* Pt5AgCu3Al3 (P2/m), -1% biaxial strain in the (100) plane: RPBE DOS within ~0.4 eV of EF 0.216 states/eV per atom